r²SCAN predicts that migration of Au atoms through the bulk copper lattice (remark: this method missed its lab check) has a substitutional Au energy relative to the most stable Au site there of 0.00 eV and an energy of the Au_Cu–v_Cu pair above the most favourable Au configuration there of 0.99 eV.